Computed values

DFT (r2SCAN) predicts that GaNi2Co3(401) surface [C2/m] has a specific surface energy of 1.91 J/m².

DFT (r2SCAN) gives BiLi2SbO6(11-1) surface [P2/c] a specific surface energy of 1.03 J/m².

DFT (r2SCAN) gives the (01-12) surface of LiCa3SbO6 [R-3c] a specific surface energy of 1.19 J/m².

DFT-LDA gives Zr3YN4(100) surface [Pm-3m] a specific surface energy of 1.55 J/m².

DFT (r2SCAN) predicts that the (111) facet of molybdenum mononitride (MoN) [Pm-3m] has a specific surface energy of 2.19 J/m².

DFT (PBEsol) gives MoPt2-type Pt2W(001) surface a specific surface energy of 2.72 J/m².

r2SCAN+rVV10 predicts that the (211) surface of RbReO4 [Pnma] has a specific surface energy of 0.25 J/m².

DFT (r2SCAN) predicts that ZrHf2LuN5(132) surface [Cmc2_1] has a specific surface energy of 1.89 J/m².